Computed values

At the ωB97X-D3(BJ) level, the exchange reaction Nb(CH3)3Cl2(g) + Zn(C2H5)2(g) → Nb(C2H5)(CH3)3Cl(g) + Zn(C2H5)Cl(g) shows a length of the newly formed Nb–C bond in the first product of 2.14 Å, a BO_Mayer(Nb–C) of the new bond in product 1 of 1.07, a Hirshfeld partial charge on the Nb atom of the first product of 0.78 e, a Zn-Cl bond length in the second product (bond formed by the reaction) of 2.11 Å, a Mayer bond order of the second product's new zinc–chlorine bond of 1.02 and a Hirshfeld atomic charge of Zn in the second reaction product of 0.50 e. According to r2SCAN, a Be-for-Ti substitution in orthorhombic titanium disilicide (Cmcm) (rich limits set by the pure elements or spontaneous vacancies, ignoring other compounds) (remark: not checked against measurements) has a heat of solution of bulk beryllium at the Ti-rich limit of 3.79 eV and a heat of solution of bulk beryllium at the Si-rich limit of 2.38 eV. At the HISS + one-dimensional multiphonon theory with HSE06 coupling level, Al on Si's site next to C on Si's site in beta-Si3N4 (P63/m) (net spin 0 μB at charge -1 and 1 μB at charge -2) (remark: the pair isn't bound at some charges; such values missed their lab check badly, and real capture can be far faster) shows a σn (direct multiphonon, 300 K, q = -1) of 5.2e-20 cm². According to transition-state theory on rev-vdW-DF2 with r2SCAN+rVV10's prefactor, a single Bi atom adsorbed on monolayer 1T-PtSe2 (remark: the same calculation in r2SCAN+rVV10 missed its lab check on barriers; assumes that the spin changes freely along the path; only a scale, as the barrier is under 3 kT) has a site-to-site jump frequency per path along the easiest direction at 250 °C of 2e+11 s⁻¹ and a site-to-site jump frequency per path along the easiest direction at 400 °C of 3.6e+11 s⁻¹.